Calculated properties

formula & space group & system & functional & remark & result \\
\hline
α-cristobalite SiO2(101) with 4.9 Si-CH3 per nm² & - & recoil ejection of Si(CH3) from the surface, kick along the outward normal to the group Si(CH3) as a whole, which has 3 Si-O bonds to the surface and whose Si lies 2.42 Å below the highest atom, 1.63 nm² cell at 0 K & PBEsol on r2SCAN geometries & not checked against measurements & unrelaxed removal energy of neutral Si(CH3) (all atoms fixed) 16.39 eV \\
diamond-cubic Ge & - & H_{i} defect, at the measured lattice, charge 0, spin 1/2, about D3d symmetry, nucleus: Ge with 4 Ge at 2.44 to 2.45 Å, 7.66 Å from the atom with the most spin, mean of 6 alike & hybrid DFT (HSE06) & this charge is never the stable one; probably depends on the cell's size & integrated spin magnetization in the atom's Voronoi volume 0.007 electrons; Ns↑ − Ns↓ in the atom's PAW sphere 0.002 electrons; p-orbital spin population in the atom's PAW sphere 0.002 electrons \\
ferroelectric o-phase (Pca21) Hf0.5Zr0.5O2 (001) layer between two grounded Re (0001) contacts & - & 8 cation planes thick, ordered alloy, hcp Re strained to fit the film, abrupt single-domain model, polarization counted from cubic fluorite & self-consistent HSE06 on r2SCAN+rVV10 geometries & not checked against measurements; the electrode is strained by up to 5.5%; a hybrid is unreliable in the metal & normal component of the electric field within the film (negative if directed against the polarisation) 5.8 MV/cm \\
the reaction HCHO* → HCO* + H* on Ru(0001) precovered with 1.3 dmbd per nm² & - & 1.59 nm² cell, dmbd: 2,3-dimethylbutadiene & optB88-vdW//rev-vdW-DF2 & the same calculation in rev-vdW-DF2 missed its lab check on clean surfaces' barriers & transition-state energy relative to the adsorbed reactant 0.24 eV \\
bare Au(111) & - & ordered monolayer of the carboxylic acid C12H24O3 (R-COOH → RCOO* + ½ H2, R = 11-hydroxyundecyl), 4.58 molecules per nm², 1 per cell & rev-vdW-DF2 & not checked against measurements; without the herringbone reconstruction & monolayer formation energy per molecule from the uncoated substrate and the vapor (negative values favorable) -0.67 eV; energy change per unit area on reaction of the gas with the uncoated surface (negative if energy is released) -3.1 eV/nm²; work function of the surface without the monolayer 5.44 eV \\
hexagonal La2O3 & - & Co_{La} defect, net spin 4 μB at charge 0 and 3 μB at charge -1 & DFT (r2SCAN) & the host also self-traps holes; such values missed their lab check & emission linewidth at 0 K for hole capture by the -1 charge state 0.48 eV \\
GaP & F-43m, #216 & Si_P substitutional defect in the P core of a pure-edge Lomer dislocation, Burgers vector 1/2⟨110⟩, line along ⟨110⟩, glide plane (001), core structure: 5/7 ring, one defect per 15.4 Å of line & HSE06 on r2SCAN geometries & the same calculation in r2SCAN missed its lab check in Si; includes the potential of a charged line, which depends on the cell; the crystal between the cell's cores is strongly sheared & binding energy to the dislocation in charge state -1 (positive = attractive) 1.01 eV \\
the aqueous oxidation of the Si-Si bond of SiF2-Si on an edge of a ten-atom cage cut from silicon and capped with H, as on a (100) face (a cluster model of silicon) by H2O2 with HCl & - & 3 further explicit waters, etchant at 1 mol/L, its parts already together, multistep oxidation & PBE0-D3(BJ)/SMD//B3LYP-D4 & this method missed its lab check & ΔG‡ at 25 °C (maximum rise in G from the reactants or any prior minimum) 71.3 kJ mol⁻¹; log10 of the pseudo-first-order Eyring rate constant per bond in s⁻¹ at 25 °C and 1 mol/L preassociated etchant 0.3 \\
Cd-substituted ZnS in the layered hexagonal phase, kept flat, with Cd at 25% cation-site occupancy & - & stress-free, one quasi-random Zn36Cd12S48 cell & DFT (r2SCAN) & not checked against measurements & lattice parameter a 4.044 Å; cell length c 5.937 Å \\
amorphous phase of In-Ga-Zn-O with 2:1:3 cation stoichiometry & - & In atom (bonded to 5 O; to 6 O without the defect; 2.28 Å from the defect) at an O vacancy with one H 2.6 Å away (charge -1; as H on metal; the missing O was bonded to 3 In and 1 Zn; the metals nearest to the vacant site are In at 1.8 Å, Zn at 2.3 Å, In at 2.3 Å, In at 2.6 Å and Zn at 2.8 Å) & LAK on r2SCAN geometries & such values missed their lab check, which had only other elements; a learned potential made the glass; it may ionize in a larger cell; metals trap two of the electrons, and in HSE06 such forms are almost never as stable as charge +1; the sign means little, as η is near 1 & ¹¹⁵In quadrupole coupling C_Q (eQV_zz/h) 119 MHz \\
amorphous phase of In-Ga-Zn-O with 1:4:1 cation stoichiometry & - & Ga atom (bonded to 5 O at 1.81 to 2.17 Å), defect-free, quenched sample 4 & HSE06 on r2SCAN geometries & such values missed their lab check; a learned potential made the glass & gallium-71 quadrupolar coupling C_Q 12.8 MHz \\
m-HfO2 & - & Lu_{Hf} defect, charge 0, spin 1/2, about C1 symmetry, nucleus: Hf with 7 O at 2.04 to 2.22 Å, 2.21 Å from the atom with the most spin & hybrid DFT (HSE06) & a lower, rearranged state exists & integrated spin magnetization in the atom's Voronoi volume -0.012 electrons; p-orbital spin population in the atom's PAW sphere -0.001 electrons; d-projected spin magnetization within the atom's PAW sphere -0.012 electrons \\
ordered Sc0.125Al0.875N & Cm, #8 & Ba_{Al} defect, an ordered alloy, on the 2a site with 4 N neighbours at a mean 1.91 Å & DD-RSH-CAM & - & shortest Ba–N bond length, q = +3 2.40 Å; off-center displacement of Ba (charge state +3) 0.03 Å; shortest Ba–N bond length, q = +2 2.40 Å; off-center displacement of Ba (charge state +2) 0.15 Å; shortest Ba–N bond length, q = +1 2.38 Å; off-center displacement of Ba (charge state +1) 0.18 Å \\
Si on Hf's site near the interface of Hf0.5Zr0.5O2/SiO2 on Si(001) & - & 0.9 Å into the amorphous Hf0.5Zr0.5O2 from interface 2, the first interface of SiO2 with Hf0.5Zr0.5O2, at a site bonded to 6 O, Fermi level at the VBM of Si, against Si and hcp Hf & hybrid DFT (HSE06) & one site in one model; a hybrid's energy for a metal is a doubtful reference; not checked against measurements & E^f (q = -1) 4.26 eV \\
TiSi2 & Cmcm & Mn migration by the interstitial mechanism, axes a < c < b & DFT (r2SCAN) & - & Q_Bader(Mn), lowest-energy state -1.21 e; magnetic moment of the manganese atom in the minimum-energy configuration 0 μB; ground-state relaxation volume 16.9 Å3; nearest manganese-silicon separation in the lowest-energy state 2.14 Å; nearest manganese-titanium separation in the lowest-energy state 2.70 Å \\
MgAl2O4 spinel & Fd-3m, #227 & Si_{O} defect & DFT (r2SCAN) & the spin is unsure; this charge state isn't settled & m_loc(Si), q = +5, PAW-sphere projection 0.10 μB; m_loc(Si), q = +1, PAW-sphere projection 0.80 μB; m_loc(Si), q = 0, PAW-sphere projection 0.48 μB; m_loc(Si), q = -1, PAW-sphere projection 0.23 μB \\